Computed values

| Compound | Symmetry | Case | Functional | Remark | Result |
|---|---|---|---|---|---|
| (41-52) twin boundary in WC-type MoP | - | - | RPBE | not checked against measurements | grain boundary energy 1.708 J/m² |
| gas-phase ion-pair formation e⁻ + SiMe3(vinyl) → SiMe3⁺ + C2H3⁻ + e⁻ | - | - | PBE0-D3(BJ)//ωB97X-D3(BJ) | not checked against measurements | thermochemical threshold energy at 0 K 9.83 eV |
| Si-Ge bond breaking by HF₂⁻(aq) in SiGe modeled as a SiH₂(GeH₃)-GeH₃ cluster | - | associative pathway, 3 additional explicit waters, etchant concentration 1 mol/L | r²SCAN-D4/SMD//B3LYP-D4 | this method missed its lab check | Gibbs energy of the reactant complex relative to the separated reactants (25 °C) 28.9 kJ/mol; Gibbs energy of the first transition state relative to the separated reactants (Si-F forms, 25 °C) 56.0 kJ/mol; Gibbs energy of the first intermediate relative to the separated reactants (adduct, 25 °C) 53.7 kJ/mol; Gibbs energy of the second intermediate relative to the separated reactants (with the bond broken and a new group on the center, 25 °C) 76.2 kJ/mol; Gibbs energy of the third transition state relative to the separated reactants (Si-F forms and H transfer, 25 °C) 76.6 kJ/mol; Gibbs energy of the third intermediate relative to the separated reactants (with the bond broken and a new group on the center, 25 °C) 74.2 kJ/mol |
| the intermediate in the aqueous cleavage of the B-O bond of [B(OH)3-OSiH3]⁻ (a cluster model of borosilicate glass) by acid hydrolysis with H3O⁺ | - | 3 further explicit waters, etchant at 1 mol/L, dissociative path; at this point: with the bond broken and nothing in its place | B3LYP-D4/C-PCM | - | B-O distance (bond to the leaving group) 4.109 Å |
| monoclinic HfO₂ | P2₁/c, No. 14 | Hf-site W (WHf), μ_tot(q = +1) = 1 μB, μ_tot(q = 0) = 2 μB | HISS | - | mass-weighted displacement ΔQ between the charge states (+1/0) 1.71 amu^½ Å; largest displacement of an atom between the charge states (+1/0) 0.10 Å |
| wurtzite CoO(0001) with 5.7 bridging OH per nm² (a model of cobalt's native oxide) | - | reaction Ru(tmm)(CO)3 → Ru(tmm)(CO)2* + CO (Ru(tmm)(CO)3 = tricarbonyl(trimethylenemethane)ruthenium) at a full inhibitor layer of acetylacetone (enol) (bound by Hacac + OH* → C5H7O2* + H2O; 2.8 per nm²), 1.40 nm² cell | HSE06-D3(BJ)//r²SCAN+rVV10 | not checked against measurements | reaction energy (from the separated reactants to the adsorbed products) 1.56 eV; reaction energy (from the separated reactants to the separated products) 1.70 eV |
| reaction Ru(PF3)5(g) + 5/2 O2(g) → Ru(s) + 5 POF3(g) | - | - | optB88-vdW//rev-vdW-DF2 | this method missed its lab check, putting depositions too far uphill | electronic reaction energy -11.50 eV; reaction free energy with each gas at 1 bar (200 °C) -12.39 eV; reaction free energy with each gas at 1 bar (300 °C) -12.57 eV; reaction free energy with each gas at 1 bar (400 °C) -12.73 eV |
| bare TiN(100) | - | full inhibitor layer of 1,3-dimethylimidazol-2-ylidene (bound by IMe → C5H7N2* + ½ H2), 1.78 nm² cell, 3.4 molecules per nm² | r²SCAN+rVV10 | - | mean length of the C-Ti bonds to the surface 2.24 Å; mean Bader charge of a molecule's largest adsorbed fragment -0.57 e; change in the cell's dipole moment from the uninhibited surface (positive if its positive end points outward) 1.18 e Å |